Simulation summary

Crystal & Symmetry & System & Theory & Remark & Result \\
\hline
monoclinic InAsSe$_{3}$ & P2$_{1}$/m & - & r2SCAN+rVV10 & - & interlayer slip barrier per unit area 1.92 meV/Å^2; sliding energy barrier (higher value if there are two interlayer gaps) 1.92 meV/Å^2 \\
hexagonal YHI$_{2}$ & P6$_{3}$/mmc & - & the study of doping limits (r2SCAN+rVV10, against HSE06's band edges) & - & upper limit of the Fermi level under n-type doping, measured down from the CBM 0.06 eV; p-type Fermi-level pinning energy above the valence-band maximum 1.77 eV \\
orthorhombic KBC$_{7}$ & Pmmm & - & r2SCAN & with most of the surface rearranged & area-averaged γ of the equilibrium crystal shape (ECS) 0.86 J m-2; area fraction of the dominant facet family in the Wulff shape 70 %; flatness of the equilibrium crystal habit 6.69; elongation of the crystal's equilibrium form 1.08; Wulff shape sphericity Ψ 0.55; formation energy E$_{f}$ of 5 nm NPs 0.029 eV atom⁻¹ \\
rhombohedral Hf$_{3}$GaC$_{2}$ & R$\bar{3}$m & - & r2SCAN & - & crystal density 11.61 g/cm3; formation energy with respect to competing phases 13 meV per atom; cohesive energy E$_{c}$ 7.13 eV atom⁻¹; N(E$_{F}$) 0.19 per eV per atom \\
tetragonal RaHgTe$_{2}$ & I4/mcm & (100)-oriented surface & r2SCAN+rVV10 & - & surface energy per unit area 0.38 J m-2 \\
hexagonal PdCu$_{47}$Ge$_{6}$ & P$\bar{6}$ & - & r2SCAN & - & shear modulus 46 GPa; Young modulus 127 GPa \\
hexagonal CuBe$_{3}$ & P6$_{3}$/mmc & (0001)-oriented surface & r2SCAN & - & electron work function 5.22 eV \\
tetragonal Ti$_{4}$N$_{5}$ & I4/m & slab: large & r2SCAN & −1.32 eV on another face & energy of chlorine adsorption with the regularized-restored SCAN (r²SCAN) functional -0.99 eV \\
ScTaGe & P-62m & (20-21) surface & r2SCAN & perhaps lowered by a distortion & surface energy per unit area 1.81 J m-2 \\
trigonal ordered Ge$_{0.5}$Si$_{0.5}$O$_{2}$ & P3$_{1}$21 & - & r2SCAN & - & average volume per atom 13.0 Å³ per atom \\
Ni3PtN & Pm-3m & (100) surface & r2SCAN & on the NiPt side of (100), O next to Ni, H to Pt & DFT-r2SCAN reaction barrier for H$_{2}$O dissociation from the adsorbed molecular precursor 0.71 eV; r2SCAN TS energy for H$_{2}$O dissociation relative to the gas-phase molecule and clean surface -0.2 eV \\
tetragonal SrYS$_{2}$ & P4/nmm & - & r2SCAN+rVV10 & - & crystal density 4.22 g/cm3; formation energy with respect to competing phases 58 meV per atom; cohesive energy E$_{c}$ 5.45 eV atom⁻¹; N(E$_{F}$) 0.27 per eV per atom \\